Computed values

When ScCu2GaO4 [P-3m1] ([0001] axis strained by +1.6%, remaining dimensions unchanged) is calculated with PBEsol, the elastic strain energy is 3.790 meV/atom and the stress along the uniaxial loading direction (positive for tension) is 6.726 GPa.

When TiNbAlC [P-3m1] (-1.2% uniaxial strain along [1-100]) is calculated with LDA, the elastic strain energy is 1.977 meV/atom and the stress along the uniaxial loading direction (positive for tension) is -3.719 GPa.

When tetradymite-type Sb2SeTe2 [R-3m] ([11-20] axis strained by +3%, remaining dimensions unchanged) is calculated with PET-MAD-S 1.6+D3(BJ) (machine-learned potential), the elastic strain energy is 5.778 meV/atom and the stress along the uniaxial loading direction (positive for tension) is 1.906 GPa.

We ran PBE on BaSrHfTiO6 [Pmmm] ([001] axis strained by +1.5%, remaining dimensions unchanged) and found that its elastic strain energy is 2.610 meV/atom and its stress along the uniaxial loading direction (positive for tension) is 4.334 GPa.